Crystal, Symmetry, Case, Functional, Result
InGa3Te4, P3m1, "+2% uniaxial strain along [1-100], other dimensions held", PBE+D3(BJ), average nearest-neighbor distance 2.636 Å; d_min(In–first shell) 2.620 Å; maximum first-shell bond length around indium 2.832 Å
Mg2Cd2ZnHgTe6, C2, "+1% biaxial strain in the (100) plane, other dimensions held", DFT-r2SCAN, average nearest-neighbor distance 2.769 Å; d_min(Cd–first shell) 2.844 Å; maximum first-shell bond length around cadmium 2.856 Å
MgZn6O7, R3m, "+3% biaxial strain parallel to (0001), zero out-of-plane strain", DFT-PBEsol, average nearest-neighbor distance 2.004 Å; d_min(Mg–first shell) 2.010 Å; maximum first-shell bond length around magnesium 2.010 Å
TaTi3Si4, Pmmm, "+1.6% biaxial strain in the (001) plane, other dimensions held", DFT-r2SCAN, average nearest-neighbor distance 2.613 Å; d_min(Ti–first shell) 2.598 Å; maximum first-shell bond length around titanium 2.940 Å
γ-gallium monoselenide, -, "+1.5% biaxial strain parallel to (0001), zero out-of-plane strain", PBE+D3(BJ), average nearest-neighbor distance 2.478 Å; d_min(Se–first shell) 2.499 Å; maximum first-shell bond length around selenium 2.500 Å
TaWSi4, Cmmm, "uniaxial strain ∥ [001]: -2.25%, transverse dimensions constant", DFT-PBEsol, average nearest-neighbor distance 2.595 Å; d_min(Si–first shell) 2.592 Å; maximum first-shell bond length around silicon 2.669 Å
SrPbSn, P63/mmc, fixed SrGaSn cell, DFT-PBEsol, average nearest-neighbor distance 2.964 Å; average distance from the Pb site to its 7 nearest neighbors 3.106 Å
ordered Co2Ge0.75Si0.25, Pmm2, fixed Pd8Ge3Si cell, DFT-PBEsol, average nearest-neighbor distance 2.418 Å; mean first-shell distance at the Co site 2.771 Å